## tetragonal CuAgCdGeTe4 (#82)
r2SCAN meta-GGA results
formation energy: -0.22 eV/atom

## monoclinic AuBi3O6 (#10)
HSE06 hybrid DFT results
formation energy: -0.83 eV/atom

## hexagonal SrPd2Al3 (#191)
LAK results
formation energy: -0.65 eV/atom

## hexagonal PdCu2Sn2 (#187)
PET-MAD-S 1.6 (machine-learned potential) results
formation energy: -0.11 eV/atom